crystal  functional  shortest bond from adsorbate Ru to surface Ru [Å]  shortest bond from adsorbate P to surface Ru [Å]  Ru-P bond length within the adsorbate [Å]  longest F-P bond length within the adsorbate [Å]
Ru(PF2)2 adsorbed on Ru(0001)  rev-vdW-DF2  2.58  2.27  2.27  1.63